PBE gives tetragonal InLiSe (space group P4/mmm, tetragonal) (remark: doubtful) an electronic density of states near the Fermi level (within about 0.2 eV) of 0.355 states/eV per atom and a mean magnitude of the group velocity on the Fermi surface of 6.903 10⁵ m/s.

PBE+D3(BJ) gives trigonal Nb₂W₂S₃Se₅ (space group P3m1, trigonal) an average volume per atom of 19.5 Å³/atom.

PBE+D3(BJ) predicts that trigonal HfNb₃S₈ (space group P3̄m1, trigonal) has an average volume per atom of 18.9 Å³/atom.

r2SCAN gives tetragonal KNaHI (space group P4mm, tetragonal) an average volume per atom of 31.9 Å³/atom.

r2SCAN predicts that Y2Sc2InN5 (space group I4mm) (+1% biaxial strain in the (001) plane) has a calculated bandgap of 0.70 eV.

GW (G₀W₀@PBE) predicts that orthorhombic perovskite BaTiO₃ (-1.5% strain applied along the [010] axis) has a calculated bandgap of 3.56 eV. As measured, BaTiO3 (P4mm) has a band gap of 3.3 eV (n-type).

PBE gives monoclinic Sc₄Ga₃AlN₈ (space group Pm, monoclinic) a D_calc of 4.238 g/cc, a mean nearest-neighbour distance of 1.990 Å, an a of 5.945 Å, a lattice parameter b of 3.368 Å, a lattice constant c of 10.33 Å and a conventional unit-cell parameter β of 90.06 degrees.

PBEsol gives trigonal ZrNb₂N₃ (space group P3̄m1, trigonal) an average volume per atom of 10.8 Å³/atom.

PW91 predicts that HgZnS2 (space group P3m1) (-0.8% uniaxial strain along [0001]) has a calculated bandgap of 0.70 eV.

HSE06 gives trigonal Cd₂Sb₂Te₅ (space group P3̄m1, trigonal) (+0.75% strain applied along the [112̄0] axis) (remark: doubtful: the step to a band edge, which was taken from another method's bands, may not hold here) a calculated bandgap of 0.00 eV.

GFN1-xTB (tight binding) predicts that monoclinic Ni₈GeSi₇ (space group Pm, monoclinic) (+1.5% strain applied along the [100] axis) (remark: doubtful: it relaxed to a cell whose proportions differ from the given one's by over 8%) has an average volume per atom of 13.8 Å³/atom.

MACE-MPA-0 (machine-learned potential) gives rhombohedral Mg₅S₃Se₂ (space group R3m, rhombohedral) a B0 of 52 GPa.